Computed values

Task: estimate the HSE06+D3 result for C6H3I3 (space group P2_12_12_1, #19) (at a pressure of 1.5 GPa).
Answer: lowest optical phonon at the zone centre (negative if imaginary) 22.89 cm⁻¹

Q: What does GGA-PBEsol give for Yb3InC (space group Pm-3m, #221) (-1% strain applied along the [111] axis) (remark: 4f levels left out)?
A: The theoretical band gap is 0.00 eV.